Simulation summary

Formula; Symmetry; System; lab value; Functional; Remark; Result
Mg3Fe9Cr4O24; R3; -; -; r2SCAN; -; "density 4.92 g/cm³; energy above competing phases 58 meV/atom; cohesive energy 5.23 eV/atom; states at Fermi level 0.23 per eV per atom"
CdSe; Pm-3m; -; -; r²SCAN+rVV10; -; net magnetic moment 0.00 μB/atom
Mn2GeO6; #4; -; -; r2SCAN; -; "density 5.56 g/cm³; energy above competing phases 4 meV/atom; cohesive energy 4.98 eV/atom"
potassium bisulfide; #129; -; KHS (R-3m): formation enthalpy = -63.2 kcal/mol, or -0.914 eV/atom (298 K); r2SCAN; -; formation energy -0.87 eV/atom
NbVP; Pnma; -; -; r2SCAN; -; "density 6.94 g/cm³; energy above competing phases -89 meV/atom; cohesive energy 5.82 eV/atom; states at Fermi level 0.60 per eV per atom"
Tl2W6Te3S3; P-62m; -; -; r2SCAN; -; "shear modulus 22 GPa; Young's modulus 55 GPa"
W4MnFeB4; #83; -; -; r²SCAN with spin-orbit coupling, self-consistent; -; "self-consistent anisotropy constant K in r2SCAN -1.80 MJ/m³; self-consistent anisotropy energy per magnetic atom in r2SCAN -0.592 meV"
RbScO2; #194; -; -; r²SCAN+rVV10; -; bulk modulus 110 GPa
Zn2Al3CrO8; #166; -; -; r²SCAN+U; -; "density 4.82 g/cm³; energy above competing phases 2 meV/atom"
CaLaNi8C2; P6/mmm; -; -; r2SCAN; -; volume 12.3 Å³/atom
GdAuS2; C2/m; -; -; r2SCAN; -; net magnetic moment 0.00 μB/atom
ThO(CN2); P21/m; -; -; r2SCAN; -; volume 14.4 Å³/atom
Cu4Mn5F18; #14; -; -; r2SCAN; -; formation energy -2.43 eV/atom
Ni3PdS4; #84; -; -; PBE; -; volume 15.4 Å³/atom
ZnBe2N2; #115; -; -; r2SCAN; -; formation energy -0.79 eV/atom
Li4BaP2; #166; -; -; r2SCAN; -; formation energy -0.94 eV/atom
VCo3Ni; #8; double counting: fixed, kelvin: 600; -; PBEsol+DMFT at 600 K with a fixed double counting; -; magnetic ions' share of the states at the poorer edge of the gap by DMFT, taken as 0 if there is no gap or a wide band sets it 0.0 %
Eu2IBrF2; #129; -; -; r²SCAN+rVV10; -; volume 23.4 Å³/atom
KNiCrF6; Imma; -; -; r²SCAN+U+rVV10; -; formation energy -2.81 eV/atom
NaTbO2; #5; -; -; HSE06; 4f levels left out; calculated band gap 5.59 eV
SrLuAlO4; #107; -; -; r2SCAN; -; "density 7.24 g/cm³; energy above competing phases 93 meV/atom; cohesive energy 6.40 eV/atom"
ordered Cs0.2Na0.8Cl; #59; -; -; r²SCAN+rVV10; -; volume 25.1 Å³/atom
Ba3Al3C16; #191; -; -; r²SCAN+rVV10; -; volume 15.4 Å³/atom
Li4CrV3O8; #12; -; -; r²SCAN+U; -; volume 8.9 Å³/atom